Calculated properties

1. Ni7Al (Fm-3m): r2SCAN, with independent particles imaginary part of the film's refractive index at 193 nm 2.00, thin-film refractive index (n) at λ = 193 nm 1.33, absorber thickness for OD = 3 at λ = 193 nm 55 nm
2. Au4Al3 (I4/mmm): r²SCAN 1/α at 30.4 nm (TDDFT) 13.8 nm, 1/α at 58.4 nm (TDDFT) 11.5 nm, reflectivity at 30.4 nm (TDDFT) 1.04 %, reflectivity at 58.4 nm (TDDFT) 6.8 %
3. GaAlAsP (R3m), temperature: 300, grain: 20, mass of: P, mass: 74.9: Boltzmann equation in the hybrid HSE06, with P's mass set to 74.9 average lattice thermal conductivity at 300 K from the Boltzmann transport equation (HSE06, mass of one element changed) 47.22 W/(m K), lattice thermal conductivity along the most conductive direction at 300 K from the Boltzmann transport equation (HSE06, atomic mass of one element changed) 49.13 W/(m K), phonon thermal conductivity κph in the lowest-κ direction at 300 K, from the Boltzmann equation with the HSE06 hybrid functional and a modified mass for one element 43.40 W/(m K), κph along the most conductive direction divided by κph along the least conductive at 300 K (Peierls–Boltzmann equation, HSE06, one element's mass artificially changed) 1.13, mean lattice thermal conductivity κl at 300 K from HSE06 Boltzmann transport, with all elements monoisotopic and one assigned a different mass 48.25 W/(m K), mean relative phonon linewidth at 300 K (BTE, HSE06, one element's mass changed) 0.29 %
4. CaRh6Si3As (P-6m2): r2SCAN, quasi-harmonic to first order αV/3 at 300 K (r2SCAN) 8.7 10⁻⁶/K, mean linear CTE (300–1000 K, r2SCAN) 9.35 10⁻⁶/K, r2SCAN-calculated mean Grüneisen constant at 300 K 1.98, thermal pressure coefficient αK_T at 300 K calculated with r²SCAN 5.10 MPa/K